Simulation summary

DFT (r2SCAN) gives a neutral silicon-on-gold antisite defect in palladium gold silicide (Pd2AuSi4) [R-3m] (28-atom cell) a density of states within about 0.4 eV of the Fermi level of 0.290 states/eV per atom.

MS0 gives ScHfPd6 intermetallic [P63/mmc] a density of states within about 0.4 eV of the Fermi level of 0.567 states/eV per atom.

SOGGA gives a neutral oxygen interstitial defect in CuZn15 intermetallic [P-6m2] (48-atom cell) a density of states within about 0.4 eV of the Fermi level of 0.200 states/eV per atom.

DFT (r2SCAN) predicts that a neutral C vacancy (next to 6 W) in Ta3W3C2N4 [P3m1] (48-atom cell) has a density of states within about 0.4 eV of the Fermi level of 0.198 states/eV per atom.